| formula | system | functional | remark | mean initial-state O 1s binding-energy shift (relative to the same atoms without the defect) [eV] |
|---|---|---|---|---|
| amorphous InGaZnO4 of low density (5.53 g/cm³) | 11 O atoms (those within 4 Å of the defect) at an O vacancy (charge +2; the missing O was bonded to 1 In, 1 Ga and 1 Zn; nearest metals Ga at 2.0 Å, Zn at 2.1 Å, In at 2.3 Å, Ga at 2.6 Å and Ga at 3.3 Å) | r2SCAN | not checked against measurements; a learned potential made the glass; includes a lasting rearrangement of the glass; without the cell's charged background, about 0.2 eV higher per unit of positive charge | 0.17 |